Computed values

Within r2SCAN meta-GGA, hexagonal Zr2NiAs2 (P63/mmc) is found to have a resistivity at 300 K of 41 μΩ cm.
orthorhombic YNi2Cu2Zn (Cmmm) was studied in r2SCAN meta-GGA, where its resistivity at 300 K equals 12 μΩ cm.
Within r2SCAN meta-GGA, cubic Sc3ZrN4 (Pm-3m) is found to have a resistivity at 300 K of 12 μΩ cm.
Within r2SCAN meta-GGA, hexagonal Ni3AlTe2 (P63/mmc) is found to have a resistivity at 300 K of 23 μΩ cm.
Within r2SCAN meta-GGA, tetragonal NaSrCaAu2 (P42/mnm) is found to have a resistivity at 300 K of 27 μΩ cm.
orthorhombic CoNi2Si6 (Immm) was studied in GGA-PBEsol, where its resistivity at 300 K equals 7 μΩ cm.
rhombohedral La2Zn17 (R-3m) was studied in r2SCAN meta-GGA, where its resistivity at 300 K equals 20 μΩ cm.
monoclinic Y4ZrRuRhN (C2) was studied in GGA-PBEsol, where its resistivity at 300 K equals 165 μΩ cm.
ScPtAl (Pnma) was studied in r2SCAN meta-GGA, where its resistivity at 300 K equals 31 μΩ cm.
Within r2SCAN meta-GGA, orthorhombic SmNiGe3 (Cmmm) is found to have a resistivity at 300 K of 30 μΩ cm.
TiNbB4 (P6/mmm) was studied in r2SCAN meta-GGA, where its resistivity at 300 K equals 6 μΩ cm.
Within r2SCAN meta-GGA, tetragonal HfTe (P4/nmm) is found to have a resistivity at 300 K of 86 μΩ cm.
Within r2SCAN meta-GGA, cubic MgAuSb (F-43m) is found to have a resistivity at 300 K of 27 μΩ cm.
Within r2SCAN meta-GGA, cubic Li2PtAs (F-43m) is found to have a resistivity at 300 K of 49 μΩ cm.
hexagonal Ti2B2C (P63/mmc) was studied in r2SCAN meta-GGA, where its resistivity at 300 K equals 9 μΩ cm.
hexagonal YBeSi (P63/mmc) was studied in GGA-PBEsol, where its resistivity at 300 K equals 15 μΩ cm.